DFT results

crystal  case  theory  remark  frozen-geometry removal energy E_rem of neutral F [eV]
(-111) facet of monoclinic HfO₂, bare before replacement of O by 2 F at 0.8 nm⁻²  recoil ejection of F from the surface, kick along the outward normal to the F atom, which has 3 F-Hf bonds to the surface and is outermost, 1.31 nm² cell at 0 K  RPBE on r2SCAN geometries  not checked against measurements  6.57
Si(111) with one Si-Cl bond per outermost atom, of which 7.8 per nm² are converted to Si-F  recoil ejection of F from the surface, kick along the outward normal to the F atom, which has 1 F-Si bond to the surface and is outermost, 1.15 nm² cell at 0 K  RPBE on r2SCAN geometries  the same calculation in r2SCAN missed its lab check on differences between elements' cohesive energies  5.50